2H-AlN, vacancy-Zr pair (V_N–Zr_Al), charge -1, spin 1/2, about Cs symmetry, nucleus: Al with 4 N at 1.87 to 1.90 Å, 5.3 Å from the atom with the most spin, mean of 2 alike
functional: PBEsol on HSE06 geometries
remark: the isotropic part lacks core polarization
isotropic ²⁷Al hyperfine coupling a: 30.9 MHz
axial ²⁷Al hyperfine coupling b (A∥ = a + 2b): 1.88 MHz

α-Al2O3, Os atom occupying an Al lattice site, charge +2, spin 3/2, about C3 symmetry, nucleus: Al with 6 O at 1.82 to 2.03 Å, 3.6 Å from the atom with the most spin, mean of 3 alike
functional: DD-PBE0 on HSE06 geometries
remark: the isotropic part lacks core polarization
isotropic ²⁷Al hyperfine coupling a: 1.98 MHz
axial ²⁷Al hyperfine coupling b (A∥ = a + 2b): 0.68 MHz